Relaxed structures from a DFT study of a neutral Sb atom on Si's site in clean Si(001)-2×1, with its top layer of P

They can include metastable forms, forms that only their symmetry keeps from distorting, and reference structures, such as a clean host or a free molecule. Many lattices were held, and may come from another functional. Learned potentials proposed many of the starting structures, and made any amorphous part.

A slab (32 H, 16 P, 1 Sb and 207 Si atoms, net moment 1 μB), relaxed in r2SCAN+rVV10 with the first 64 atoms held:
256
Lattice="15.3748 0 0 0 15.3748 0 0 0 32.5" pbc="T T F"
H 1.133 1.922 6
H 2.711 1.922 6
H 4.977 1.922 6
H 6.554 1.922 6
H 8.82 1.922 6
H 10.398 1.922 6
H 12.664 1.922 6
H 14.242 1.922 6
H 1.133 5.766 6
H 2.711 5.766 6
H 4.977 5.766 6
H 6.554 5.766 6
H 8.82 5.766 6
H 10.398 5.766 6
H 12.664 5.766 6
H 14.242 5.766 6
H 1.133 9.609 6
H 2.711 9.609 6
H 4.977 9.609 6
H 6.554 9.609 6
H 8.82 9.609 6
H 10.398 9.609 6
H 12.664 9.609 6
H 14.242 9.609 6
H 1.133 13.453 6
H 2.711 13.453 6
H 4.977 13.453 6
H 6.554 13.453 6
H 8.82 13.453 6
H 10.398 13.453 6
H 12.664 13.453 6
H 14.242 13.453 6
Si 0 1.922 6.968
Si 3.844 1.922 6.968
Si 7.687 1.922 6.968
Si 11.531 1.922 6.968
Si 0 5.766 6.968
Si 3.844 5.766 6.968
Si 7.687 5.766 6.968
Si 11.531 5.766 6.968
Si 0 9.609 6.968
Si 3.844 9.609 6.968
Si 7.687 9.609 6.968
Si 11.531 9.609 6.968
Si 0 13.453 6.968
Si 3.844 13.453 6.968
Si 7.687 13.453 6.968
Si 11.531 13.453 6.968
Si 0 0 8.327
Si 3.844 0 8.327
Si 7.687 0 8.327
Si 11.531 0 8.327
Si 0 3.844 8.327
Si 3.844 3.844 8.327
Si 7.687 3.844 8.327
Si 11.531 3.844 8.327
Si 0 7.687 8.327
Si 3.844 7.687 8.327
Si 7.687 7.687 8.327
Si 11.531 7.687 8.327
Si 0 11.531 8.327
Si 3.844 11.531 8.327
Si 7.687 11.531 8.327
Si 11.531 11.531 8.327
Si 1.922 0 9.677
Si 5.765 0 9.688
Si 9.609 0 9.677
Si 13.453 0.001 9.687
Si 1.922 3.843 9.677
Si 5.765 3.844 9.688
Si 9.609 3.844 9.677
Si 13.453 3.844 9.688
Si 1.922 7.687 9.677
Si 5.765 7.687 9.688
Si 9.609 7.687 9.677
Si 13.453 7.687 9.688
Si 1.922 11.531 9.677
Si 5.765 11.531 9.688
Si 9.609 11.531 9.677
Si 13.453 11.53 9.687
Si 1.922 1.922 11.028
Si 5.765 1.922 11.048
Si 9.609 1.922 11.028
Si 13.453 1.922 11.048
Si 1.922 5.765 11.028
Si 5.765 5.765 11.048
Si 9.609 5.765 11.028
Si 13.453 5.765 11.048
Si 1.922 9.609 11.028
Si 5.765 9.609 11.048
Si 9.609 9.609 11.028
Si 13.453 9.609 11.048
Si 1.922 13.453 11.028
Si 5.765 13.453 11.048
Si 9.609 13.453 11.028
Si 13.453 13.453 11.045
Si 0.012 1.922 12.395
Si 3.832 1.921 12.395
Si 7.698 1.922 12.395
Si 11.519 1.922 12.395
Si 0.012 5.765 12.394
Si 3.832 5.765 12.394
Si 7.699 5.765 12.394
Si 11.519 5.765 12.394
Si 0.012 9.609 12.395
Si 3.832 9.61 12.395
Si 7.699 9.61 12.395
Si 11.519 9.609 12.395
Si 0.01 13.453 12.392
Si 3.832 13.452 12.394
Si 7.699 13.453 12.394
Si 11.52 13.452 12.392
Si 0.017 11.533 13.75
Si 11.514 11.533 13.75
Si 0.016 15.373 13.75
Si 11.513 15.373 13.749
Si 3.825 -0.001 13.752
Si 7.705 0 13.752
Si 0.017 3.844 13.752
Si 3.824 3.843 13.752
Si 7.706 3.844 13.752
Si 11.513 3.844 13.752
Si 0.017 7.687 13.752
Si 3.824 7.687 13.751
Si 7.705 7.687 13.751
Si 11.513 7.686 13.752
Si 3.826 11.531 13.752
Si 7.705 11.531 13.752
Si 13.452 -0.001 15.07
Si 1.922 3.842 15.147
Si 5.765 3.843 15.069
Si 9.609 3.843 15.146
Si 13.453 3.844 15.072
Si 1.922 7.687 15.147
Si 5.765 7.688 15.069
Si 9.609 7.687 15.146
Si 13.452 7.686 15.071
Si 1.92 11.534 15.143
Si 5.765 11.532 15.072
Si 9.61 11.534 15.143
Si 13.452 11.532 15.07
Si 1.92 15.371 15.143
Si 5.765 15.372 15.072
Si 9.61 15.371 15.143
Si 5.764 1.922 16.412
Si 13.452 1.922 16.411
Si 5.764 5.765 16.41
Si 13.451 5.765 16.414
Si 5.764 9.608 16.412
Si 13.451 9.609 16.41
Si 5.765 13.452 16.418
Si 13.452 13.453 16.413
Si 1.914 1.917 16.514
Si 9.615 1.917 16.513
Si 1.918 5.765 16.521
Si 9.61 5.765 16.52
Si 1.914 9.613 16.513
Si 9.615 9.613 16.513
Si 1.923 13.452 16.52
Si 9.608 13.453 16.519
Si 3.893 1.91 17.812
Si 7.636 1.91 17.813
Si 11.589 1.92 17.821
Si 15.314 1.919 17.821
Si 3.9 5.765 17.82
Si 7.628 5.765 17.82
Si 11.585 5.766 17.826
Si 15.317 5.764 17.826
Si 3.893 9.62 17.812
Si 7.636 9.621 17.813
Si 11.588 9.611 17.821
Si 15.314 9.611 17.82
Si 3.899 13.452 17.827
Si 7.631 13.452 17.827
Si 11.584 13.454 17.821
Si 15.32 13.452 17.82
Si 3.923 -0.001 19.186
Si 7.605 -0.001 19.187
Si 11.61 0 19.179
Si 3.899 3.833 19.164
Si 7.629 3.832 19.165
Si 11.614 3.841 19.18
Si 15.287 3.84 19.18
Si 3.899 7.698 19.164
Si 7.63 7.697 19.165
Si 11.615 7.691 19.179
Si 15.287 7.689 19.179
Si 3.922 11.53 19.187
Si 7.605 11.531 19.188
Si 11.61 11.533 19.178
Si 15.291 11.531 19.178
Si 15.292 15.373 19.178
Si 9.61 0.001 20.373
Si 1.91 3.833 20.378
Si 9.616 3.835 20.38
Si 1.911 7.695 20.377
Si 9.618 7.697 20.379
Si 1.917 11.529 20.371
Si 9.609 11.532 20.372
Si 1.918 15.373 20.371
Si 5.764 3.696 20.616
Si 5.763 7.833 20.615
Si 13.45 3.839 20.694
Si 13.45 7.691 20.693
Si 5.763 11.544 20.703
Si 13.451 11.536 20.686
Si 5.763 15.36 20.702
Si 13.45 15.37 20.687
Si 1.862 5.764 21.639
Si 9.666 5.766 21.641
Si 1.918 13.451 21.65
Si 1.912 1.915 21.661
Si 9.612 1.917 21.663
Si 1.913 9.613 21.66
Si 9.614 9.615 21.662
Si 9.608 13.454 21.651
Si 5.762 1.883 22.149
Si 13.449 1.912 22.103
Si 13.45 5.765 22.106
Si 5.763 9.646 22.149
Si 13.45 9.619 22.101
Si 5.762 13.452 22.128
Si 13.449 13.453 22.11
Sb 5.765 5.765 22.208
Si 0.204 1.906 23.219
Si 3.598 1.914 23.239
Si 7.924 1.916 23.241
Si 11.321 1.906 23.221
Si 0.191 5.765 23.223
Si 11.336 5.766 23.226
Si 0.204 9.623 23.217
Si 3.599 9.614 23.24
Si 7.927 9.616 23.24
Si 11.322 9.625 23.22
Si 0.219 13.451 23.214
Si 3.607 13.45 23.223
Si 7.916 13.453 23.223
Si 11.305 13.453 23.217
Si 3.392 5.765 23.351
Si 8.136 5.766 23.355
P 0.706 3.832 24.492
P 10.822 3.832 24.495
P 0.703 7.699 24.492
P 10.822 7.7 24.495
P 0.757 11.539 24.487
P 3.053 11.537 24.497
P 8.47 11.54 24.497
P 10.766 11.538 24.49
P 0.757 15.366 24.487
P 3.053 15.364 24.497
P 8.466 15.366 24.498
P 10.763 15.365 24.49
P 2.994 3.814 24.559
P 8.534 3.818 24.563
P 2.99 7.713 24.561
P 8.533 7.718 24.561

A slab (32 H, 16 P, 1 Sb and 207 Si atoms, net moment 1 μB), relaxed in r2SCAN+rVV10 with the first 64 atoms held:
256
Lattice="15.3748 0 0 0 15.3748 0 0 0 32.5" pbc="T T F"
H 1.133 1.922 6
H 2.711 1.922 6
H 4.977 1.922 6
H 6.554 1.922 6
H 8.82 1.922 6
H 10.398 1.922 6
H 12.664 1.922 6
H 14.242 1.922 6
H 1.133 5.766 6
H 2.711 5.766 6
H 4.977 5.766 6
H 6.554 5.766 6
H 8.82 5.766 6
H 10.398 5.766 6
H 12.664 5.766 6
H 14.242 5.766 6
H 1.133 9.609 6
H 2.711 9.609 6
H 4.977 9.609 6
H 6.554 9.609 6
H 8.82 9.609 6
H 10.398 9.609 6
H 12.664 9.609 6
H 14.242 9.609 6
H 1.133 13.453 6
H 2.711 13.453 6
H 4.977 13.453 6
H 6.554 13.453 6
H 8.82 13.453 6
H 10.398 13.453 6
H 12.664 13.453 6
H 14.242 13.453 6
Si 0 1.922 6.968
Si 3.844 1.922 6.968
Si 7.687 1.922 6.968
Si 11.531 1.922 6.968
Si 0 5.766 6.968
Si 3.844 5.766 6.968
Si 7.687 5.766 6.968
Si 11.531 5.766 6.968
Si 0 9.609 6.968
Si 3.844 9.609 6.968
Si 7.687 9.609 6.968
Si 11.531 9.609 6.968
Si 0 13.453 6.968
Si 3.844 13.453 6.968
Si 7.687 13.453 6.968
Si 11.531 13.453 6.968
Si 0 0 8.327
Si 3.844 0 8.327
Si 7.687 0 8.327
Si 11.531 0 8.327
Si 0 3.844 8.327
Si 3.844 3.844 8.327
Si 7.687 3.844 8.327
Si 11.531 3.844 8.327
Si 0 7.687 8.327
Si 3.844 7.687 8.327
Si 7.687 7.687 8.327
Si 11.531 7.687 8.327
Si 0 11.531 8.327
Si 3.844 11.531 8.327
Si 7.687 11.531 8.327
Si 11.531 11.531 8.327
Si 1.922 0.002 9.676
Si 5.765 0 9.688
Si 9.609 0 9.677
Si 13.453 0 9.688
Si 1.922 3.844 9.676
Si 5.765 3.844 9.688
Si 9.609 3.844 9.677
Si 13.453 3.843 9.688
Si 1.922 7.687 9.676
Si 5.765 7.688 9.688
Si 9.609 7.687 9.677
Si 13.453 7.687 9.688
Si 1.922 11.53 9.675
Si 5.765 11.531 9.688
Si 9.609 11.531 9.677
Si 13.453 11.531 9.688
Si 1.921 1.923 11.028
Si 5.764 1.922 11.049
Si 9.609 1.922 11.028
Si 13.453 1.922 11.049
Si 1.922 5.765 11.027
Si 5.764 5.765 11.049
Si 9.609 5.765 11.028
Si 13.453 5.765 11.049
Si 1.922 9.609 11.028
Si 5.764 9.609 11.049
Si 9.609 9.609 11.028
Si 13.453 9.609 11.049
Si 1.921 13.453 11.022
Si 5.764 13.453 11.049
Si 9.609 13.453 11.027
Si 13.453 13.452 11.049
Si 0.012 1.922 12.395
Si 3.83 1.922 12.396
Si 7.698 1.921 12.395
Si 11.518 1.921 12.395
Si 0.013 5.765 12.394
Si 3.83 5.765 12.394
Si 7.699 5.765 12.395
Si 11.518 5.765 12.395
Si 0.013 9.609 12.395
Si 3.83 9.609 12.395
Si 7.699 9.61 12.395
Si 11.519 9.609 12.395
Si 0.015 13.452 12.39
Si 3.827 13.453 12.391
Si 7.699 13.453 12.393
Si 11.518 13.452 12.394
Si 0.022 11.533 13.749
Si 3.818 11.533 13.749
Si 0.022 15.372 13.749
Si 3.818 15.372 13.749
Si 7.704 -0.001 13.752
Si 11.512 -0.001 13.752
Si 0.019 3.844 13.752
Si 3.821 3.845 13.753
Si 7.703 3.844 13.752
Si 11.512 3.843 13.753
Si 0.019 7.686 13.752
Si 3.821 7.686 13.752
Si 7.704 7.688 13.752
Si 11.512 7.687 13.752
Si 7.704 11.532 13.751
Si 11.512 11.531 13.752
Si 5.762 3.843 15.069
Si 9.607 3.841 15.147
Si 13.453 3.843 15.069
Si 5.762 7.688 15.068
Si 9.607 7.689 15.146
Si 13.453 7.687 15.069
Si 5.759 11.537 15.062
Si 9.607 11.533 15.147
Si 13.456 11.536 15.063
Si 5.759 15.369 15.063
Si 9.607 15.372 15.147
Si 13.456 15.368 15.063
Si 1.919 -0.001 15.151
Si 1.919 3.845 15.152
Si 1.92 7.686 15.151
Si 1.92 11.531 15.151
Si 5.749 1.914 16.4
Si 13.463 1.914 16.4
Si 5.757 5.766 16.411
Si 13.456 5.765 16.412
Si 5.75 9.617 16.399
Si 13.463 9.616 16.4
Si 5.76 13.453 16.412
Si 13.453 13.452 16.413
Si 1.918 1.923 16.524
Si 9.606 1.92 16.52
Si 1.919 5.766 16.527
Si 9.606 5.765 16.516
Si 1.919 9.608 16.524
Si 9.606 9.611 16.52
Si 1.919 13.453 16.525
Si 9.607 13.453 16.524
Si 3.897 1.921 17.826
Si 7.613 1.903 17.803
Si 11.599 1.904 17.803
Si 15.315 1.92 17.826
Si 3.899 5.766 17.83
Si 7.626 5.766 17.815
Si 11.586 5.765 17.815
Si 15.313 5.766 17.831
Si 3.897 9.612 17.826
Si 7.613 9.626 17.803
Si 11.599 9.627 17.803
Si 15.315 9.611 17.827
Si 3.899 13.453 17.826
Si 7.624 13.452 17.822
Si 11.589 13.452 17.822
Si 15.314 13.453 17.827
Si 3.921 0 19.185
Si 15.289 -0.001 19.186
Si 3.922 3.843 19.186
Si 7.561 3.828 19.15
Si 11.651 3.828 19.151
Si 15.291 3.843 19.187
Si 3.922 7.689 19.186
Si 7.56 7.703 19.151
Si 11.651 7.703 19.151
Si 15.29 7.688 19.188
Si 3.921 11.532 19.185
Si 7.595 11.533 19.183
Si 11.616 11.534 19.183
Si 15.29 11.531 19.186
Si 7.595 15.371 19.183
Si 11.615 15.372 19.183
Si 9.606 3.665 20.236
Si 9.606 7.865 20.236
Si 1.918 -0.001 20.373
Si 1.919 3.841 20.374
Si 1.919 7.691 20.374
Si 1.918 11.533 20.372
Si 9.605 11.549 20.361
Si 9.605 15.355 20.361
Si 5.759 3.837 20.71
Si 13.452 3.837 20.71
Si 5.759 7.695 20.711
Si 13.452 7.695 20.711
Si 5.759 11.535 20.7
Si 13.45 11.534 20.7
Si 5.76 15.372 20.7
Si 13.45 15.371 20.7
Si 1.918 5.766 21.649
Sb 9.604 5.765 21.613
Si 1.917 1.92 21.653
Si 9.604 1.874 21.67
Si 1.917 9.613 21.654
Si 9.604 9.655 21.67
Si 1.915 13.453 21.655
Si 9.603 13.452 21.654
Si 5.757 1.915 22.125
Si 13.448 1.915 22.125
Si 5.735 5.766 22.125
Si 13.473 5.766 22.125
Si 5.757 9.617 22.126
Si 13.449 9.617 22.126
Si 5.759 13.453 22.12
Si 13.445 13.453 22.121
Si 0.222 1.919 23.223
Si 3.609 1.919 23.225
Si 7.905 1.907 23.232
Si 11.3 1.91 23.235
Si 0.234 5.768 23.229
Si 3.599 5.765 23.23
Si 0.222 9.614 23.224
Si 3.609 9.615 23.225
Si 7.905 9.622 23.232
Si 11.301 9.622 23.235
Si 0.216 13.454 23.223
Si 3.613 13.452 23.223
Si 7.905 13.454 23.221
Si 11.299 13.451 23.223
Si 7.8 5.768 23.38
Si 11.407 5.763 23.381
P 0.766 0.001 24.494
P 3.062 -0.001 24.494
P 0.767 3.842 24.494
P 3.061 3.841 24.496
P 8.45 3.812 24.532
P 10.752 3.81 24.536
P 0.768 7.692 24.496
P 3.063 7.69 24.495
P 8.452 7.722 24.534
P 10.754 7.718 24.534
P 0.766 11.534 24.494
P 3.062 11.532 24.496
P 8.451 11.537 24.493
P 10.748 11.535 24.495
P 8.453 15.37 24.493
P 10.75 15.368 24.494

A slab (32 H, 16 P, 1 Sb and 207 Si atoms, net moment 1 μB), relaxed in r2SCAN+rVV10 with the first 64 atoms held:
256
Lattice="15.3748 0 0 0 15.3748 0 0 0 32.5" pbc="T T F"
H 1.133 1.922 6
H 2.711 1.922 6
H 4.977 1.922 6
H 6.554 1.922 6
H 8.82 1.922 6
H 10.398 1.922 6
H 12.664 1.922 6
H 14.242 1.922 6
H 1.133 5.766 6
H 2.711 5.766 6
H 4.977 5.766 6
H 6.554 5.766 6
H 8.82 5.766 6
H 10.398 5.766 6
H 12.664 5.766 6
H 14.242 5.766 6
H 1.133 9.609 6
H 2.711 9.609 6
H 4.977 9.609 6
H 6.554 9.609 6
H 8.82 9.609 6
H 10.398 9.609 6
H 12.664 9.609 6
H 14.242 9.609 6
H 1.133 13.453 6
H 2.711 13.453 6
H 4.977 13.453 6
H 6.554 13.453 6
H 8.82 13.453 6
H 10.398 13.453 6
H 12.664 13.453 6
H 14.242 13.453 6
Si 0 1.922 6.968
Si 3.844 1.922 6.968
Si 7.687 1.922 6.968
Si 11.531 1.922 6.968
Si 0 5.766 6.968
Si 3.844 5.766 6.968
Si 7.687 5.766 6.968
Si 11.531 5.766 6.968
Si 0 9.609 6.968
Si 3.844 9.609 6.968
Si 7.687 9.609 6.968
Si 11.531 9.609 6.968
Si 0 13.453 6.968
Si 3.844 13.453 6.968
Si 7.687 13.453 6.968
Si 11.531 13.453 6.968
Si 0 0 8.327
Si 3.844 0 8.327
Si 7.687 0 8.327
Si 11.531 0 8.327
Si 0 3.844 8.327
Si 3.844 3.844 8.327
Si 7.687 3.844 8.327
Si 11.531 3.844 8.327
Si 0 7.687 8.327
Si 3.844 7.687 8.327
Si 7.687 7.687 8.327
Si 11.531 7.687 8.327
Si 0 11.531 8.327
Si 3.844 11.531 8.327
Si 7.687 11.531 8.327
Si 11.531 11.531 8.327
Si 1.922 0 9.677
Si 5.766 0 9.688
Si 9.609 0 9.677
Si 13.453 0 9.685
Si 1.922 3.843 9.677
Si 5.766 3.843 9.688
Si 9.609 3.843 9.677
Si 13.453 3.843 9.688
Si 1.922 7.687 9.677
Si 5.765 7.687 9.688
Si 9.609 7.687 9.677
Si 13.453 7.687 9.688
Si 1.922 11.532 9.677
Si 5.766 11.531 9.688
Si 9.609 11.532 9.677
Si 13.453 11.532 9.688
Si 1.922 1.921 11.029
Si 5.766 1.921 11.048
Si 9.61 1.921 11.029
Si 13.453 1.919 11.046
Si 1.922 5.765 11.028
Si 5.766 5.765 11.048
Si 9.61 5.765 11.028
Si 13.453 5.765 11.048
Si 1.921 9.61 11.028
Si 5.766 9.609 11.048
Si 9.61 9.609 11.028
Si 13.453 9.609 11.048
Si 1.922 13.454 11.029
Si 5.766 13.453 11.049
Si 9.61 13.453 11.029
Si 13.454 13.455 11.046
Si 0.011 1.918 12.393
Si 3.832 1.92 12.395
Si 7.699 1.92 12.395
Si 11.521 1.919 12.394
Si 0.012 5.764 12.395
Si 3.832 5.764 12.394
Si 7.7 5.764 12.394
Si 11.52 5.764 12.395
Si 0.012 9.61 12.395
Si 3.832 9.61 12.394
Si 7.7 9.61 12.394
Si 11.52 9.61 12.395
Si 0.011 13.456 12.394
Si 3.832 13.454 12.395
Si 7.699 13.454 12.395
Si 11.521 13.456 12.393
Si 0.014 3.84 13.748
Si 11.518 3.84 13.749
Si 3.822 7.687 13.749
Si 7.708 7.687 13.75
Si 0.013 11.534 13.748
Si 11.518 11.534 13.749
Si 0.019 0 13.755
Si 3.826 0 13.756
Si 7.706 0 13.756
Si 11.513 0 13.755
Si 3.824 3.842 13.752
Si 7.707 3.842 13.751
Si 0.017 7.687 13.751
Si 11.515 7.687 13.751
Si 3.824 11.532 13.752
Si 7.707 11.532 13.752
Si 5.766 0 15.075
Si 13.453 0 15.074
Si 1.916 3.834 15.14
Si 5.766 3.838 15.069
Si 9.615 3.834 15.14
Si 13.453 3.841 15.073
Si 1.92 7.687 15.146
Si 5.765 7.687 15.064
Si 9.611 7.687 15.145
Si 13.453 7.687 15.074
Si 1.916 11.54 15.14
Si 5.766 11.536 15.069
Si 9.615 11.541 15.14
Si 13.453 11.532 15.073
Si 1.923 0 15.152
Si 9.609 0 15.151
Si 5.766 1.922 16.418
Si 13.454 1.921 16.416
Si 5.765 5.765 16.403
Si 13.453 5.764 16.414
Si 5.766 9.61 16.403
Si 13.453 9.609 16.414
Si 5.766 13.452 16.418
Si 13.453 13.452 16.415
Si 1.921 1.921 16.526
Si 9.612 1.921 16.525
Si 1.904 5.755 16.506
Si 9.625 5.756 16.506
Si 1.905 9.618 16.506
Si 9.626 9.618 16.506
Si 1.921 13.453 16.525
Si 9.611 13.453 16.526
Si 3.902 1.92 17.828
Si 7.63 1.919 17.827
Si 11.59 1.921 17.826
Si 15.317 1.92 17.827
Si 3.888 5.728 17.794
Si 7.642 5.727 17.794
Si 11.591 5.762 17.828
Si 15.313 5.762 17.829
Si 3.888 9.648 17.794
Si 7.643 9.646 17.794
Si 11.591 9.611 17.828
Si 15.314 9.611 17.829
Si 3.902 13.456 17.828
Si 7.629 13.455 17.828
Si 11.59 13.454 17.826
Si 15.317 13.453 17.826
Si 3.77 7.688 19.067
Si 7.759 7.687 19.067
Si 3.926 0 19.191
Si 7.606 -0.001 19.191
Si 11.615 0 19.185
Si 15.292 -0.001 19.185
Si 3.921 3.837 19.196
Si 7.609 3.836 19.195
Si 11.617 3.842 19.185
Si 15.287 3.841 19.186
Si 11.631 7.687 19.183
Si 15.272 7.687 19.185
Si 3.921 11.538 19.195
Si 7.61 11.538 19.196
Si 11.618 11.533 19.185
Si 15.288 11.532 19.186
Si 1.92 0 20.373
Si 9.612 0 20.373
Si 1.915 3.838 20.376
Si 9.615 3.837 20.375
Si 1.877 7.687 20.399
Si 9.653 7.686 20.399
Si 1.915 11.537 20.375
Si 9.615 11.537 20.375
Si 5.766 0.001 20.704
Si 13.453 0 20.696
Si 5.765 3.805 20.706
Si 13.451 3.842 20.702
Sb 5.764 7.687 20.724
Si 13.451 7.687 20.705
Si 13.452 11.532 20.702
Si 5.764 11.571 20.706
Si 1.918 1.919 21.657
Si 9.611 1.918 21.657
Si 1.924 5.753 21.661
Si 9.605 5.752 21.661
Si 1.923 9.622 21.66
Si 9.606 9.622 21.659
Si 1.918 13.456 21.657
Si 9.611 13.456 21.657
Si 5.764 1.902 22.139
Si 13.451 1.918 22.116
Si 13.45 5.764 22.118
Si 13.45 9.61 22.119
Si 5.764 13.474 22.138
Si 13.451 13.456 22.116
Si 5.764 5.602 22.271
Si 5.764 9.773 22.27
Si 0.218 1.917 23.221
Si 3.607 1.916 23.232
Si 7.921 1.915 23.232
Si 11.309 1.917 23.222
Si 0.221 5.762 23.226
Si 11.306 5.76 23.228
Si 0.221 9.614 23.226
Si 11.305 9.615 23.227
Si 0.217 13.459 23.221
Si 3.607 13.459 23.233
Si 7.92 13.46 23.231
Si 11.31 13.458 23.222
Si 3.581 5.742 23.274
Si 7.947 5.742 23.273
Si 3.581 9.633 23.272
Si 7.948 9.632 23.272
P 0.761 0.002 24.492
P 3.057 -0.001 24.498
P 8.468 0.001 24.498
P 10.763 0 24.492
P 0.747 3.837 24.495
P 3.039 3.822 24.521
P 8.491 3.822 24.52
P 10.782 3.835 24.496
P 0.764 7.69 24.492
P 3.058 7.687 24.523
P 8.468 7.689 24.522
P 10.761 7.687 24.491
P 0.747 11.539 24.495
P 10.781 11.538 24.495
P 3.039 11.551 24.521
P 8.49 11.552 24.519
